First-principles data

OH-terminated α-cristobalite SiO₂(101) with 4.9 single Si-OH groups per nm², band of the O-H stretch of hydrogen-bonded OH bonded to Si (one mode per cell) at the reacting site after the step O-HfCl(OH)2* + H2O → O-Hf(OH)3* + HCl (earlier: HfCl4 binds at O-H and loses Cl as HCl, then H2O replaces the grafted group's Cl with OH, releasing HCl (twice)), 1.6 nm² cell by r²SCAN+rVV10 (remark: such values missed their lab check in r2SCAN+rVV10; the product may have lower forms; rough for a hydrogen-bonded group) => anharmonic frequency (Morse estimate) 3067 cm⁻¹
elementary step Al(CH₃CH(CH₂)CH₃)(Cp)* → Al(CH₃CH(CH₂)CH₃)* + (Cp)* on the mixed Al/Ru termination of RuAl(110) by harmonic transition-state theory on RPBE//rev-vdW-DF2 => log10 of the backward rate constant in site⁻¹ s⁻¹ at 300 °C and unit coverages 6.9
F-covered AlN(0001) (3 F per 4 topmost Al), surface Al atom (bonded to 3 N, and to Cl of the adsorbate; 1.7 Å below the adsorbate-free surface's top heavy atom; one of 2 alike) beside intact adsorbed ZrCl4, coverage 1.00 per nm² by HSE06 ΔSCF on r²SCAN+rVV10 geometries (remark: its lab check passed, but had no case like this; the slab has an unscreened polarization field; the slab's own field lowers the top's lines by roughly 0.55 eV against the substrate's; its calibration, in a metal, may not carry over; a bond of the surface opens) => Al 2p3/2 BE (vs. E_vac of the adsorbate-free surface, one-point calibration to experiment) 80.37 eV
gaseous Si(nPr)(OMe)3, name: trimethoxy(propyl)silane by binary-encounter-Bethe (BEB) theory on G0W0 levels//ωB97X-D3(BJ) (remark: not checked against measurements) => electron-impact total ionization cross section (TICS) at 12 eV 0.401 Å², electron-impact total ionization cross section (TICS) at 15 eV 2.62 Å², electron-impact total ionization cross section (TICS) at 20 eV 8.14 Å², electron-impact total ionization cross section (TICS) at 30 eV 16.7 Å², electron-impact total ionization cross section (TICS) at 50 eV 24.0 Å², electron-impact total ionization cross section (TICS) at 70 eV 25.9 Å²
V_Mo at C11b MoSi₂(001) surfaces terminated by Si, ideal cut, lowest-energy termination by RPBE (remark: not checked against measurements; this ideal face wouldn't be stable in equilibrium; may not be converged with the cell's size) => effective energy of formation at 300 °C with respect to the bulk stoichiometric crystal 0.16 eV
GaP, V_Ga–Te_P complex, charge +1, spin 3/2, about C3v symmetry, nucleus: Ga with 3 P at 2.34 to 2.35 Å and 1 Te at 2.68 Å, 4.58 Å from the atom with the most spin, mean of 3 alike by DD-PBE0 on HSE06 geometries (remark: the ground state is unsure; the isotropic part lacks core polarization) => A_iso(⁶⁹Ga) 3.70 MHz, ⁶⁹Ga anisotropic hyperfine parameter b (A∥ = a + 2b) 2.58 MHz
one F atom on freestanding graphene bearing a divacancy whose 4 pore-rim carbon atoms have been exchanged for O by r²SCAN+rVV10 (remark: barely checked against measurements) => E_ads at the preferred site (vs. isolated atom, > 0 if bound) 3.08 eV, relative energy at the most stable site, ½ F₂ reference -2.24 eV, energy of the most stable site referenced to the pristine-sheet adatom -1.57 eV
amorphous In-Ga-Zn-O (In:Ga:Zn = 1:4:1), H atom (of a hydroxyl; nearest O at 0.988 and 1.81 Å; its O has Ga at 1.91 Å (which has 4 O), Ga at 1.98 Å (4 O)) at interstitial H (charge -1; as a hydroxyl; nearest metals Ga at 2.5 Å, Ga at 2.5 Å, Ga at 2.7 Å, Ga at 2.9 Å and Zn at 2.9 Å) by DFT-r2SCAN (remark: such values missed their lab check, which had only other elements; a learned potential made the glass; metals trap two of the electrons, and in HSE06 such forms are almost never as stable as charge +1; includes a lasting rearrangement of the glass) => C_Q(²H) 0.221 MHz, asymmetry parameter η of the electric field gradient tensor 0.12